| crystal | system | functional | remark | net Rh growth per cycle (200 °C) [atoms/nm²] | net Rh growth per cycle (300 °C) [atoms/nm²] | net Rh growth per cycle (400 °C) [atoms/nm²] |
|---|---|---|---|---|---|---|
| thermal atomic layer deposition of rhodium from Rh(cod)Cp and O₃ on the Rh(211) surface | doses: 10 Pa for 2 s then 100 Pa for 10 s, with 5 s purges, cod: 1,5-cyclooctadiene | a mean-field microkinetic model on r²SCAN+rVV10//rev-vdW-DF2 (worse than guessing on published processes) | this model missed its lab check; depends on steps whose barriers are unknown; every site acts as a step edge in the model; the precursor already loosens a ligand as it lands; the model has no sink for the precursor's carbon, so any that stays limits growth; crowding rests on a rough rule; saturation is unsure, as dense layers rebuild the surface; the slab's lower magnetic state isn't used; self-limited growth | 1.6 | 2.1 | 2.0 |